DFT results

SiO2(101) (α-cristobalite, 4.9 single silanols/nm²), band of the O-H stretch of weakly hydrogen-bonded OH bonded to Mg and Si (one mode per cell) at the reacting site after the step Mg-O-H* + Hf(NMe2)4 → Mg-O-Hf(NMe2)3* + HNMe2 (earlier: MgCp2 binds at O-H and loses Cp as CpH, then H2O replaces the grafted group's Cp with OH, releasing CpH), 1.6 nm² cell / GGA-PBEsol (remark: not checked against measurements; the product may have lower forms) / out-of-plane IR intensity per cell: 2.5 km/mol